calcite-type GaBO3, -2.4% biaxial strain in the (0001) plane; r2SCAN; energy relative to the unstrained cell 17.76 meV/atom; mean in-plane stress, positive in tension -13.80 GPa